First-principles data

With SevenNet-0+D3(BJ) (machine-learned potential), we obtain for Ba5Bi2OS [P4/mmm, no. 123] a G_Hill of 13.55 GPa, a polycrystalline Young's modulus (Hill) of 35.63 GPa, an elastic constant C11 of 55.56 GPa, an elastic constant C12 of 22.80 GPa, an elastic constant C13 of 20.39 GPa and an elastic constant C33 of 51.22 GPa.